First-principles data

ZnInAlO4 [Imma, orthorhombic]; PBE; calculated band gap: 2.24 eV
thortveitite-type In2Ge2O7 [C2/m, monoclinic]; HSE06; calculated band gap: 4.08 eV [lab value: band gap 4.43 eV]
Mg3ZnO4 (010) surface [C2/m, monoclinic], 4.5 Å film; rigid-ion Morse (force field); surface energy: 2.03 J/m2
MoSiC2 [P3m1], neutral C interstitial, 32-atom cell; PBE; density of states within about 0.4 eV of the Fermi level: 0.353 states/eV per atom
Hf2TaNbSe8, two-dimensional (2D) nanosheet; MS2 (remark: doubtful: it includes the strain energy of another functional's geometry); formation energy: -1.05 eV/atom
Ga2SeS [R3m, rhombohedral], two-dimensional (2D) nanosheet, 3 layers; PBEsol+D3(BJ) (remark: doubtful); electron affinity: 3.89 eV
Ta2W [P4/mmm, tetragonal]; PBE; volume: 17.5 Å³/atom
Pt4GeSi [C2/m], neutral Si vacancy, 24-atom cell; r²SCAN; mean outward shift of the defect site's first shell of neighbours: -0.037 Å; largest shift of a host atom: 0.053 Å
L11 CuNi (11-20) surface, 5.0 Å film; LDA; surface energy: 2.67 J/m2
GeSi2 [P3m1], (11-20) surface, 7.8 Å film, hydrogen-capped; SevenNet-l3i5 (machine-learned potential); surface energy relative to the bulk and H2 molecules: 0.232 J/m²
Al3BP4 [P-43m, cubic]; AM05; energy of mixing from BP and AlP in the F-43m structure: 154.7 meV/atom
Sc5InN6 [Cmmm], (010) surface, 6.8 Å film; PBE; surface energy: 1.16 J/m2
Na5AgF6 [P2/m, monoclinic], neutral vacancy on the Na sublattice (site 3 of 3), 24-atom cell, from the pure elements; PBE; formation energy: 4.05 eV
Sc3In2N5 [C2/m, monoclinic], O replacing N (site 1 of 3), 1 in 15; PBEsol; substitution energy: -2.19 eV
TaMoCo6 [P-6m2, hexagonal]; PBEsol; density of states within about 0.4 eV of the Fermi level: 0.950 states/eV per atom
WMoO6 [Pmn21], sheet, 3 layers; PBE; calculated band gap: 1.03 eV
AgCl [R-3m, rhombohedral], under +2.4% of biaxial strain in the (111) plane; GFN1-xTB (tight binding) (remark: doubtful); calculated widest gap near the Fermi level: 1.875 eV; calculated gap between filled and empty levels: 1.875 eV [lab value: unstrained AgCl (rock salt, Fm-3m): band gap 3.25 eV (indirect)]
CdZn2Te3 [P3m1, trigonal], neutral vacancy on the Zn sublattice (site 2 of 2), 24-atom cell, from the pure elements; PBE; formation energy: 2.22 eV
WSnTe3Se [C2/m, monoclinic]; LDA; density of states within about 0.4 eV of the Fermi level: 0.551 states/eV per atom
CoAl [R-3m], (11-20) surface, 6.7 Å film; PBEsol; magnetic moment: 0.39 μB/atom
La2Pd5Au5 [P-3m1], Zr substituting for La, 1 in 6; r²SCAN; density of states within about 0.4 eV of the Fermi level: 0.395 states/eV per atom
HAlO2 [Cmc21], sheet, 3 layers; HSE06@PBE; ionization potential: 7.05 eV
TaNbO5 (100) surface [Pmn2_1, orthorhombic], 9.6 Å film; PBE (remark: doubtful: it includes the strain energy of another functional's geometry); surface energy: 0.68 J/m2
monoclinic KO3Cl (010) surface [P2_1/m, monoclinic], 5.6 Å film; BLYP; ionization potential: 6.82 eV